Compound	Case	Theory	Remark	lg of the substrate-to-substrate uptake rate ratio, Ru(0001) divided by Si3N4, T = 150 °C	lg of the substrate-to-substrate uptake rate ratio, Ru(0001) divided by Si3N4, T = 250 °C	lg of the substrate-to-substrate uptake rate ratio, Ru(0001) divided by Si3N4, T = 350 °C
bare Ru(0001) vs. amorphous Si3N4, NH2 and NH densities 4.3 and 4.3 nm⁻²	initial uptake of bis(2,4-dimethylpentadienyl)ruthenium after the inhibitor acetic acid (100 Pa; a layer with a one-molecule gap in each cell wherever it stays), precursor at 10 Pa	transition-state theory on rev-vdW-DF2//r2SCAN+rVV10 (no better than guessing on published processes)	this method missed its lab check on sticking probabilities; first steps on ideal surfaces, not a film's selectivity; one patch of a glass that a learned potential made; the slab has a lower form; this approach missed its lab check on selectivity; uptake on Ru(0001) is rough; uptake on Si3N4 may be too low	9.7	7.7	6.4